formula  case  theory  remark  result
Mg-doped GaAs (F-43m, 6.25% of Ga sites substituted, 1.4×10²¹ cm⁻³)  periodic array of neutral dopants, at the undoped r2SCAN lattice, no spin-orbit coupling  LAK on r2SCAN geometries  not checked against measurements  free holes per dopant 1
heavily doped SiGe (F-43m) with 1.56% substitution of Si by B ([B] = 3.7×10²⁰ cm⁻³)  ordered alloy, periodic array of neutral dopants, at the undoped r2SCAN lattice, no spin-orbit coupling  LAK on r2SCAN geometries  not checked against measurements  free holes per dopant 1
heavily boron-doped 3C-SiC (F-43m) with 0.926% silicon-site substitution (4.5×10²⁰ cm⁻³)  periodic array of neutral dopants, at the undoped r2SCAN lattice, no spin-orbit coupling  LAK on r2SCAN geometries  not checked against measurements  free holes per dopant 1
Si3Ge in the P-4m2 structure with 1.56% substitution of Ge by In (1.9×10²⁰ cm⁻³)  ordered alloy, periodic array of neutral dopants, at the undoped r2SCAN lattice, no spin-orbit coupling  LAK on r2SCAN geometries  not checked against measurements  free holes per dopant 1
Si3Ge in the P-4m2 structure with 2.08% substitution of Si by B (7.5×10²⁰ cm⁻³)  ordered alloy, periodic array of neutral dopants, site beside 4 Si, at the undoped r2SCAN lattice, site symmetry -42m, no spin-orbit coupling  LAK on r2SCAN geometries  not checked against measurements; another form is close in energy, and other methods may prefer it  free holes per dopant 1
Fd-3m Ge with [In_Ge] = 1.4×10²¹ cm⁻³ (3.12% of lattice sites)  periodic array of neutral dopants, at the undoped r2SCAN lattice, no spin-orbit coupling, conduction band edge taken at L  r²SCAN  not checked against measurements  free holes per dopant 1
Ge (Fd-3m) with Tl on 3.12% of the Ge sites (1.4×10²¹ cm⁻³)  periodic array of neutral dopants, at the undoped r2SCAN lattice, no spin-orbit coupling, conduction band edge taken at L  LAK on r2SCAN geometries  not checked against measurements  free holes per dopant 1
Si:B (Fd-3m, [B] = 9.2×10²⁰ cm⁻³, 1.85% of Si sites)  periodic array of neutral dopants, at the undoped r2SCAN lattice, no spin-orbit coupling  TASK on r2SCAN geometries  not checked against measurements  free holes per dopant 1
heavily doped GaAs (F-43m) with 3.12% substitution of Ga by Mg ([Mg] = 6.9×10²⁰ cm⁻³)  periodic array of neutral dopants, at the undoped r2SCAN lattice, no spin-orbit coupling  HSE06 on r2SCAN geometries  not checked against measurements  free holes per dopant 1; calculated energy gap of the pure host crystal 1.304 eV
Nb-doped 2H-MoSe2 (P63/mmc) with 4.17% of Mo sites substituted (6.7×10²⁰ cm⁻³)  bulk layered crystal, periodic array of neutral dopants, at the undoped r2SCAN+rVV10 lattice, no spin-orbit coupling  LAK on r2SCAN+rVV10 geometries  not checked against measurements  free holes per dopant 1
Cd-doped InAs (F-43m, 6.25% of In sites substituted, 1.1×10²¹ cm⁻³)  periodic array of neutral dopants, at the undoped r2SCAN+rVV10 lattice, no spin-orbit coupling  r²SCAN  not checked against measurements  free holes per dopant 1
cubic SiC (3C, F-43m) with 3.7% of the silicon atoms replaced by gallium (1.8×10²¹ cm⁻³)  periodic array of neutral dopants, at the undoped r2SCAN lattice, no spin-orbit coupling  HSE06 on r2SCAN geometries  not checked against measurements  free holes per dopant 1; calculated energy gap of the pure host crystal 2.224 eV
4H-SiC:B (P63mc, [B] = 1.0×10²¹ cm⁻³, 2.08% of Si sites)  periodic array of neutral dopants, site beside 4 C (hexagonal), at the undoped r2SCAN lattice, site symmetry 3m, no spin-orbit coupling  r²SCAN  not checked against measurements; another form is close in energy, and other methods may prefer it  free holes per dopant 1
heavily doped GaAs (F-43m) with 3.7% substitution of As by C ([C] = 8.1×10²⁰ cm⁻³)  periodic array of neutral dopants, at the undoped r2SCAN lattice, no spin-orbit coupling  r²SCAN  not checked against measurements  free holes per dopant 1
phosphorus-doped 2H-WS2 (P63/mmc) at a doping concentration of 2.3×10²¹ cm⁻³ (6.25% of S sites)  bulk layered crystal, periodic array of neutral dopants, at the undoped r2SCAN+rVV10 lattice, no spin-orbit coupling  TASK on r2SCAN+rVV10 geometries  not checked against measurements  free holes per dopant 1
Si3Ge in the P-4m2 structure with 0.694% substitution of Si by In (2.5×10²⁰ cm⁻³)  ordered alloy, periodic array of neutral dopants, site beside 2 Si and 2 Ge, at the undoped r2SCAN lattice, site symmetry mm2, no spin-orbit coupling  r²SCAN  not checked against measurements; another form is close in energy, and other methods may prefer it  free holes per dopant 1
Ge:Ga (Fd-3m, [Ga] = 2.0×10²⁰ cm⁻³, 0.463% of Ge sites)  periodic array of neutral dopants, at the undoped r2SCAN lattice, no spin-orbit coupling, conduction band edge taken at L  LAK on r2SCAN geometries  not checked against measurements  free holes per dopant 1
heavily doped InAs (F-43m) with 3.7% substitution of As by C ([C] = 6.6×10²⁰ cm⁻³)  periodic array of neutral dopants, at the undoped r2SCAN+rVV10 lattice, no spin-orbit coupling  r²SCAN  not checked against measurements  free holes per dopant 1
Si (Fd-3m) with Tl on 1.56% of the Si sites (7.7×10²⁰ cm⁻³)  periodic array of neutral dopants, at the undoped r2SCAN lattice, no spin-orbit coupling  TASK on r2SCAN geometries  not checked against measurements  free holes per dopant 1
heavily doped SiGe (F-43m) with 3.7% substitution of Si by Ga ([Ga] = 8.7×10²⁰ cm⁻³)  ordered alloy, periodic array of neutral dopants, at the undoped r2SCAN lattice, no spin-orbit coupling  LAK on r2SCAN geometries  not checked against measurements  free holes per dopant 1
heavily doped InAs (F-43m) with 3.12% substitution of In by Mg ([Mg] = 5.6×10²⁰ cm⁻³)  periodic array of neutral dopants, at the undoped r2SCAN+rVV10 lattice, no spin-orbit coupling  r²SCAN  not checked against measurements  free holes per dopant 1
Si3Ge (P-4m2) with Al on 12.5% of the Ge sites (1.5×10²¹ cm⁻³)  ordered alloy, periodic array of neutral dopants, at the undoped r2SCAN lattice, no spin-orbit coupling  r²SCAN  not checked against measurements  free holes per dopant 1
2H-WS2 (P63/mmc) with As on 1.56% of the S sites (5.7×10²⁰ cm⁻³)  bulk layered crystal, periodic array of neutral dopants, at the undoped r2SCAN+rVV10 lattice, no spin-orbit coupling  LAK on r2SCAN+rVV10 geometries  not checked against measurements  free holes per dopant 1
SiGe (F-43m) with B on 6.25% of the Si sites (1.5×10²¹ cm⁻³)  ordered alloy, periodic array of neutral dopants, at the undoped r2SCAN lattice, no spin-orbit coupling  TASK on r2SCAN geometries  not checked against measurements  free holes per dopant 1